Computed values

Calculations on the (110) surface plane of Nd2US5 (Pnma) (top layer S, then 2 S, from the bulk band edges) with r2SCAN (remark: 4f levels left out) yield an ionization energy of 4.77 eV. With r²SCAN+U, we obtain for the (210) surface of MgW2O6 (Pmn21) (ending in O over O and W2O, from the bulk band edges) an ionization energy of 5.67 eV. With HSE06, we obtain for the (011) surface plane of C8H8Cu2N8 (P21/c) (top layer Cu (out of Cu2C2N), then C, N, N2H, H, CuC2N (out of Cu2C2N) and N, from the bulk band edges) an ionization energy of 5.94 eV. Calculations on the (001) surface of Ni2Te3O8 (C2/c) (ending in O over Te, from the bulk band edges) with HSE06 yield an ionization energy of 6.38 eV. With r2SCAN, we obtain for the (11-20) surface of BiScV2O8 (P-3m1) (ending in 2 O over BiScV2O4, from the bulk band edges) an ionization energy of 8.16 eV. Calculations on the (001) surface of Ag2FeSnS4 (I-42m) (ending in half a plane of Ag over 2 S, pattern: 1 of 2 that end so, from the bulk band edges) with HSE06 yield an ionization energy of 5.72 eV. Calculations on the (10-12) surface plane of BiGeTe3 (P-31m) (top layer Te, then Te, BiGe, Te and Te, from the bulk band edges) with r²SCAN+rVV10 yield an ionization energy of 5.00 eV. With HSE06, we obtain for the (110) surface plane of Y2Ti2O7 (C2/m) (top layer O, then O and Y, from the bulk band edges) an ionization energy of 7.90 eV. With HSE06, we obtain for the (001) surface plane of ZnSnSbP (Cc) (top layer half a layer of SbP, then ZnSn, from the bulk band edges) an ionization energy of 5.00 eV. Calculations on the (011) surface of Pd(SeO3)2 (P21/c) (ending in O over Se and O, from the bulk band edges) with r2SCAN yield an ionization energy of 8.57 eV. Calculations on the (11-20) surface plane of paraelectric hexagonal YMnO3 (P63/mmc) (top layer YMnO3, then YMnO3, from the bulk band edges) with r²SCAN+U yield an ionization energy of 4.70 eV. Calculations on the (311) surface plane of BaLu2O4 (Fd-3m) (top layer half a layer of Lu, then 2 O, from the bulk band edges) with HSE06 yield an ionization energy of 4.94 eV. Calculations on the (111) surface plane of double perovskite La2MgPtO6 (top layer O, then 3 O, from the bulk band edges) with HSE06 yield an ionization energy of 6.33 eV. With r2SCAN, we obtain for the (001) surface plane of Ge7Si25 (P1) (top layer GeSi3, then GeSi3 and 4 Si, from the bulk band edges) an ionization energy of 5.17 eV. Calculations on the (101) surface of Zn2OS (I-42d) (ending in half a plane of Zn over S, from the bulk band edges) with HSE06 yield an ionization energy of 6.81 eV. Calculations on the (210) surface of galena (PbS) (Fm-3m) (ending in PbS over PbS, from the bulk band edges) with r²SCAN+rVV10 yield an ionization energy of 4.38 eV. In the lab, PbS (Fm-3m) shows an ionisation energy of 5 eV (photoemission threshold). Calculations on the (110) surface plane of Ag3Sn2Ge3P6 (I-43m) (top layer half a layer of Ag, then Ge2P3, from the bulk band edges) with r2SCAN yield an ionization energy of 4.99 eV. With HSE06, we obtain for the (011) surface of MgNb2O4 (Pbcm) (ending in 2 O over MgNb, from the bulk band edges) an ionization energy of 4.71 eV. Calculations on the (100) surface plane of BaV3O8 (P21/m) (top layer 2 O, then O, from the bulk band edges) with HSE06 yield an ionization energy of 8.29 eV. Calculations on the (11-20) surface plane of Na2OsO4 (P-62m) (top layer Na3O2, then O, from the bulk band edges) with r2SCAN yield an ionization energy of 3.91 eV. Calculations on the (11-2) surface plane of Sr2Ca(BO3)2 (C2/m) (top layer O, then SrO, from the bulk band edges) with r2SCAN yield an ionization energy of 4.91 eV. Calculations on the (101) surface plane of ErZnAsO (P4/nmm) (top layer Er, then ZnO, from the bulk band edges) with HSE06 (remark: 4f levels left out) yield an ionization energy of 3.34 eV. Calculations on the (10-11) surface of Ba3P2S8 (P-3m1) (ending in 2 S over Ba, from the bulk band edges) with HSE06 yield an ionization energy of 5.92 eV. With HSE06, we obtain for the (023) surface plane of Cu2Mg7O9 (P-1) (top layer Cu2Mg7O9, then Cu2Mg7O9, from the bulk band edges) an ionization energy of 5.41 eV.